First-principles data

According to r²SCAN, Ag<sub>2</sub>Hg<sub>2</sub>SiSe<sub>3</sub>S<sub>2</sub> [C2] has a formation energy of -0.33 eV/atom.
According to PBEsol, the (0001) surface of TlPa<sub>3</sub>O<sub>8</sub> [R-3m] has a surface energy of 0.19 J/m2.
According to r2SCAN+rVV10, BaYSnP<sub>3</sub> [Cmcm] has a calculated band gap of 0.35 eV.
According to HSE06, gallium(III) arsenide (GaAs) [P4<sub>2</sub>/mnm] has a magnetic moment of 0.00 μB/atom.
According to DD-RSH-CAM with spin-orbit coupling, BeZn2Si3As6 [I-42d] has a calculated band gap of 1.63 eV.
According to r2SCAN+rVV10, GaSCl [R3m] has a barrier to sliding of 1.09 meV/Å².
According to r2SCAN+rVV10, Cd<sub>2</sub>Ga<sub>2</sub>Te<sub>5</sub> [C2] has a calculated band gap of 1.35 eV.
According to r2SCAN+U, Ni<sub>5</sub>OF<sub>8</sub> [Immm] has a density of 4.85 g/cm³ and an energy above competing phases of 50 meV/atom.
At the r2SCAN+rVV10 level, a neutral Cd vacancy defect (Vac<sub>Cd</sub>) in Hg<sub>9</sub>Cd<sub>11</sub>Te<sub>4</sub>S<sub>16</sub> [P-4] shows a change of the net moment by a vacancy of 0.00 μB.
At the r²SCAN level, LiSn4Se4S4 [F-43m] shows a bulk modulus of 45 GPa.
At the r2SCAN+rVV10 level, NaLiSiB<sub>3</sub> [R-3m] shows a magnetic moment of 0.00 μB/atom.
At the HSE06 level, NaSiBO<sub>4</sub> [I-4] shows a calculated band gap of 7.92 eV.